Computed values

crystal	space group	system	theory	result
Al₄Nb₂Zr	No. 139	-	DFT (r2SCAN)	magnetic moment per atom 0.00 μB/atom
lithium metavanadate	No. 2	-	DFT (r2SCAN)	atomic volume 12.2 Å³/atom
Sr5Nb5O17	Pnnm	neutral O vacancy	DFT (r2SCAN)	change in total supercell magnetisation on introducing a vacancy 0.00 μ_B
AgSb2S3Cl	P21/m	-	DFT (r2SCAN)	ΔH_f -0.40 eV per atom